With r2SCAN, we obtain for hcp Ti (202̄5)[12̄10] symmetric tilt boundary (remark: this method missed its lab check) a grain boundary formation energy of 0.675 J/m^2 and an interfacial excess volume per unit area of 0.10 Å.

With PBEsol, we obtain for the asymmetric 61.9° grain boundary (1 -5 5)/(-7 -1 1) (Σ17) in bcc Ta (remark: not checked against measurements; may depend on the cell's size) a grain boundary formation energy of 1.37 J/m^2.